Q: What does SCAN give for BeHg2PbS4 (beryllium mercury lead sulfide) (No. 111) (remark: doubtful: the cell and its end members may not have kept one structure)?
A: The energy of mixing from BeHg3S4 and BePb3S4 in the P-43m structure is 16.34 meV/atom.